Simulation summary

DFT-r2SCAN gives SrTaNO₂ (space group Pmc2₁) a bulk modulus B of 166 GPa.
optPBE-vdW predicts that the neutral zirconium vacancy (VZr) (site 1 of 3) in Zr₅Ge₃ (space group Fmmm) (32-atom cell) has a mean density of states in a window of roughly ±0.4 eV centred on EF of 0.887 states/eV per atom.
DFT-PBEsol predicts that the (100) surface of Zn2SnGeAs4 (space group I-4) (8.6 Å film) has a surface energy σ of 0.8 J m⁻².
DFT-r2SCAN predicts that the Se(111) surface (space group Pm-3m) (6.4 Å film) has a mean density of states in a window of roughly ±0.2 eV centred on EF of 0.632 states/eV per atom.
DFT-HSE06 predicts that chalcopyrite CuBSe2 (space group I-42d) has a ΔHf of -0.2 eV/atom.
DFT-r2SCAN predicts that RuCo₃CuAl₃ (space group P4mm) has a lattice parameter a of 3.001 Å and a c-axis lattice parameter of 10.94 Å.
HSE06+D3(BJ) gives a 2D slab of Hf₄VS₈Se₂ (space group Cm) (1 layer) a maximum local spin moment of 1.114 Bohr magnetons.
DFT-HSE06 gives the Mg₄FeRh₅(101) surface (space group P4/mmm) (9.0 Å film) a vacuum work function of 3.7 eV.
DFT-PBEsol gives Zn₄Ga₅Al₂ (space group C2/m) a lattice parameter a of 20.60 Å, a b-axis length of 2.886 Å, a c-axis lattice parameter of 6.157 Å, a ρ of 6.030 g/cm³, a ⟨dNN⟩ of 2.643 Å and an interaxial angle β in the conventional cell of 92.21 degrees.
r2SCAN+rVV10 predicts that olivine CoPO₄ (remark: not the ground state) has a calculated width of the largest electronic gap close to EF of 0.826 eV and a calculated energy gap between occupied and unoccupied states of 0.826 eV.
DFT-r2SCAN gives aluminum replacing platinum (AlPt) (site 3 of 3) in La₄Pt₃Cu (space group Pmm2) (1 in 12) a mean density of states in a window of roughly ±0.4 eV centred on EF of 0.765 states/eV per atom.
vdW-DF2 predicts that the (010) surface of MgHf5N6 (space group C2/m) (14.2 Å film) has a vacuum work function of 3.4 eV.